Simulation summary

ligand-exchange pathway from RuOF4 + GeH4 to RuH(O)F3 + GeH3F in the gas phase | ωB97X-D3(BJ) | Ge-F bond length in the second product (bond formed by the reaction): 1.75 Å | BO_Mayer(Ge–F) of the new bond in product 2: 0.92 | Hirshfeld charge on Ge in the second product: 0.41 e